{"formula": "MnNaSb", "sg": "P4/nmm", "xc": "r2SCAN+rVV10, averaged at 300 K", "average effective mass of holes [m_0]": 0.60}
{"formula": "KMo2SbO8", "sg": "P-1", "xc": "r2SCAN, averaged at 300 K", "average effective mass of holes [m_0]": 1.34}